Simulation summary

TaW2 (Fd-3m)
functional: MACE-MPA-0 (machine-learned potential)
G_VRH: 94.82 GPa
aggregate Young's modulus Y (VRH): 255.9 GPa
C11: 391.6 GPa
C12: 229.4 GPa
C44: 105.2 GPa
ν_VRH: 0.349

K5CuO2Te (P4/mmm)
functional: SevenNet-0 (machine-learned potential)
G_VRH: 8.53 GPa
aggregate Young's modulus Y (VRH): 22.40 GPa
C11: 35.72 GPa
C12: 9.71 GPa
C13: 11.42 GPa
C33: 44.66 GPa

CsAsCl6 (F-43m), on the lattice of CsVCl6
functional: PET-OMat-S (machine-learned potential)
G_VRH: 1.63 GPa
aggregate Young's modulus Y (VRH): 4.46 GPa
C11: 6.64 GPa
C12: 5.06 GPa
C44: 2.63 GPa
ν_VRH: 0.367

V7Ni (I4/mmm)
functional: MEAM (force field)
G_VRH: 65.28 GPa
aggregate Young's modulus Y (VRH): 174.0 GPa
C11: 268.7 GPa
C12: 112.6 GPa
C13: 136.3 GPa
C33: 249.4 GPa